hexagonal Mg (0001)/hexagonal PbI2 (0001) [4H polytype] interface; r²SCAN+rVV10; shortest distance across 3.47 Å; interface dipole 0.0304 eV
Fm-3m Pt(100) on Pnma HfSi(110), fit 2; r²SCAN+rVV10; work of separation 5.01 J/m²; shortest distance across 2.24 Å; contact potential 2.01 eV
cubic NbC (100)/monoclinic LuNbO4 (110) interface; r²SCAN+rVV10; shortest distance across 2.25 Å; interface dipole 1.04 eV
R-3m Y2C(0001) on Pnnm NiSb2(010); r²SCAN+rVV10; work of separation 2.44 J/m²; shortest distance across 2.96 Å; contact potential -0.585 eV